[DFT (r2SCAN)] SbF3 (P212121): elastic stiffness C11 = 20.5 GPa, elastic stiffness C12 = 4.2 GPa, elastic stiffness C13 = 8.9 GPa, elastic stiffness C22 = 28.8 GPa, elastic stiffness C23 = 6.8 GPa, elastic stiffness C33 = 35.7 GPa
[DFT (r2SCAN)] LaMg6Ag (R-3m): shortest Mg–Ag bond length = 2.76 Å, first-neighbor distance r(Mg–Mg) = 2.90 Å, shortest La–Mg bond length = 3.37 Å
[DFT (r2SCAN)] CaMg2Au6 (Immm): formation energy per atom = -0.5 eV/atom
[DFT (r2SCAN)] TbMn2Ge2 (I4/mmm): average Bader volume of Tb = 17.8 Å^3, average Bader volume of Mn = 14.1 Å^3, average Bader volume of Ge = 22.3 Å^3
[DFT (r2SCAN)] La3Au4Ga7 (C2/m): bare Drude plasma energy = 3.55 eV, minimum unscreened plasma energy over polarizations = 2.96 eV, lowest volume plasmon energy E_p = 13.09 eV, LSPR quality factor −ε′/ε″ (λ = 633 nm) = 0.48, solar absorptivity of the opaque material = 35 %, daylight transmittance of a 10 nm film = 24 %
[DFT (r2SCAN)] LaHo3S6 (P2_1/m): average Bader volume of La = 20.6 Å^3, average Bader volume of Ho = 15.3 Å^3, average Bader volume of S = 28.5 Å^3
[r²SCAN+rVV10] KNaLa2Br8 (P2/m): energy separation between the two highest valence bands = 0.00 eV
[DFT (r2SCAN)] Sc2Se (Cmcm): elastic stiffness C44 = 30.0 GPa, elastic stiffness C55 = 39.1 GPa, elastic stiffness C66 = 51.6 GPa